At the HSE06 hybrid DFT level, a BaPdS2(110) slab [Cmcm] (thickness t = 11.3 Å) shows a mean nearest-neighbour distance of 2.536 Å, a geometric slab thickness excluding atomic radii of 9.511 Å and a shortest interatomic distance of 2.331 Å.